Computed values

## Nb₂LiNaO₆ (R3)
DFT-LDA results
cell volume per atom: 11 Å^3/atom